magnesium osmium oxide (MgOs$_{2}$O$_{6}$) (No. 146) / HSE06 hybrid DFT / largest atomic magnetic moment 1.23 μ_B / saturation magnetization 0.00 T / E(lowest non-FM order) − E(FM) -341 meV per magnetic atom
Ru$_{2}$SO$_{6}$ (No. 2) / r2SCAN+rVV10 / largest atomic magnetic moment 0.75 μ_B / saturation magnetization 0.01 T / magnitude of the spin polarisation P at the Fermi energy 8 %
zirconium vanadium germanide (ZrVGe) (No. 189) / r2SCAN meta-GGA / largest atomic magnetic moment 1.74 μ_B / saturation magnetization 0.00 T / magnitude of the spin polarisation P at the Fermi energy 0.00 % / E(lowest non-FM order) − E(FM) -66 meV per magnetic atom
vanadium oxide (VO) (No. 12) / r2SCAN+U / largest atomic magnetic moment 1.82 μ_B / saturation magnetization 0.00 T / magnitude of the spin polarisation P at the Fermi energy 0.00 % / E(lowest non-FM order) − E(FM) -287 meV per magnetic atom
iron chromium titanium telluride (FeCr$_{3}$TiTe$_{6}$) (No. 146) / r2SCAN meta-GGA / largest atomic magnetic moment 3.48 μ_B / saturation magnetization 0.35 T / magnitude of the spin polarisation P at the Fermi energy 100 % / E(lowest non-FM order) − E(FM) -16 meV per magnetic atom
sodium nickel cobalt oxide (Na$_{2}$NiCoO$_{4}$) (No. 13) / r2SCAN meta-GGA / largest atomic magnetic moment 0.90 μ_B / saturation magnetization 0.00 T / E(lowest non-FM order) − E(FM) -4 meV per magnetic atom
LiMn$_{2}$IrPt$_{2}$ intermetallic (No. 123) / r2SCAN meta-GGA (remark: the magnetic order is undecided) / largest atomic magnetic moment 3.82 μ_B / saturation magnetization 0.00 T / magnitude of the spin polarisation P at the Fermi energy 0.00 % / E(lowest non-FM order) − E(FM) -189 meV per magnetic atom
V3AlBi (R3m) / r2SCAN+rVV10 / largest atomic magnetic moment 2.00 μ_B / saturation magnetization 0.02 T / magnitude of the spin polarisation P at the Fermi energy 59 %
LiMn2Ge (Fm-3m) / r2SCAN meta-GGA / largest atomic magnetic moment 3.69 μ_B / saturation magnetization 0.00 T / magnitude of the spin polarisation P at the Fermi energy 0.00 % / E(lowest non-FM order) − E(FM) -113 meV per magnetic atom
Co$_{2}$PdGa$_{2}$ intermetallic (No. 71) / r2SCAN meta-GGA / largest atomic magnetic moment 1.67 μ_B / saturation magnetization 0.57 T / magnitude of the spin polarisation P at the Fermi energy 24 %
lithium vanadium oxide (Li$_{2}$V$_{3}$O$_{5}$) (No. 2) / r2SCAN+U / largest atomic magnetic moment 1.80 μ_B / saturation magnetization 0.00 T / E(lowest non-FM order) − E(FM) -142 meV per magnetic atom
GeTc$_{2}$O$_{6}$ (No. 12) / HSE06 hybrid DFT / largest atomic magnetic moment 1.38 μ_B / saturation magnetization 0.00 T / E(lowest non-FM order) − E(FM) -306 meV per magnetic atom